{"compound": "SiCl3N(CH3)2 on Ni-terminated δ-Ni2Si(100), axes b < a < c", "method": "optB88-vdW//rev-vdW-DF2", "remark": "the same calculation in rev-vdW-DF2 missed its lab check on binding energies", "Gibbs free energy change on adsorption (harmonic) at 200 °C and 10 Pa [eV]": -0.02, "Gibbs free energy change on adsorption (harmonic) at 300 °C and 10 Pa [eV]": 0.28, "Gibbs free energy change on adsorption (harmonic) at 400 °C and 10 Pa [eV]": 0.57}
{"compound": "(31-40)-oriented 180° domain wall in CdS with the wurtzite structure", "system": "at -3% biaxial strain transverse to the polar axis, IDB* domain wall, kink-to-kink distance 3½ cells, step carried by the kinks already present", "method": "GGA-PBEsol", "remark": "not checked against measurements", "domain-wall energy [mJ/m²]": 141.9, "domain-wall migration barrier per unit area [mJ/m²]": 66.4, "change in polarization across the domain wall [μC cm⁻²]": 119.2}
{"compound": "the gas-phase ion-pair formation e⁻ + TaF(OH) → Ta(OH)⁺ + F⁻ + e⁻", "method": "B2GP-PLYP-D3(BJ)//ωB97X-D3(BJ)", "remark": "not checked against measurements; a ground state's spin is unsure", "Eth (thermochemical, 0 K) [eV]": 10.18}
{"compound": "adsorbed NH3 on Al-terminated Al3Ta(110)", "method": "RPBE//rev-vdW-DF2", "remark": "the same calculation in rev-vdW-DF2 missed its lab check on binding energies", "Gibbs free energy change on adsorption (harmonic) at 200 °C and 10 Pa [eV]": 0.54, "Gibbs free energy change on adsorption (harmonic) at 300 °C and 10 Pa [eV]": 0.75, "Gibbs free energy change on adsorption (harmonic) at 400 °C and 10 Pa [eV]": 0.96}
{"compound": "unsupported 8-cation-layer HfO2 (001) slab cleaved from the tetragonal P42/nmc phase", "system": "both surfaces with 2 × (2 F in place of one O) per 25 Å² cell each, indexed to a 3.6 Å × 3.6 Å × 5.2 Å cell", "method": "r²SCAN on r²SCAN+rVV10 geometries", "remark": "not checked against measurements; the film left that phase as it relaxed, and what it became depends on the search", "excess energy normalised to surface area, averaged over both sides, taking the crystal and free HF and H2O at 0 K as zero [J/m2]": -1.395, "relative energy ΔE with the bulk m-phase (P21/c) and isolated HF and H2O at 0 K as reference states [meV per cation]": -129.2, "reaction energy ΔEr of the pristine film with HF, releasing H2O, per O replaced by 2 F (negative if favourable) [eV]": -2.286, "absolute value of the vacuum-level discontinuity across the film [eV]": 0.00}
{"compound": "molybdenum", "system": "(111) single crystal, transport along [10-1], fully diffuse surface scattering (p = 0)", "method": "r²SCAN + a Boltzmann size-effect model", "remark": "not checked against measurements", "ρ(295 K) of a square wire, w = h = 5 nm [μΩ-cm]": 18.2, "ρ(295 K) of a square wire, w = h = 10 nm [μΩ-cm]": 11.7, "ρ(295 K) of a square wire, w = h = 20 nm [μΩ-cm]": 8.43}
{"compound": "Al2O3/GaN(0001) stack", "system": "Al atom (bonded to 5 O at 1.81 to 1.91 Å; 2.1 Å from the defect's centre; 1.8 Å into the amorphous Al2O3 from the interface at the Ga face (0001) of GaN) at an O vacancy (charge 0; 0.8 Å into the amorphous Al2O3 from the interface at the Ga face (0001) of GaN) in a stack", "method": "r²SCAN ΔSCF on HSE06 geometries", "remark": "atoms' shifts narrowly missed their lab check; one small model of the interface; the glass has partly ordered; the frozen core made Al's shifts 12% off in test molecules", "Al 2p core-electron binding energy shift (ΔCEBE), zeroed at the interior average of the amorphous Al2O3 film without the defect [eV]": -0.46}
{"compound": "gas-phase dissociation Zn(acac)2 → Zn(acac) + acac", "system": "acac: acetylacetonato", "method": "B2GP-PLYP-D3(BJ)//ωB97X-D3(BJ)", "remark": "not checked against measurements", "bond dissociation energy D_0 [eV]": 4.40}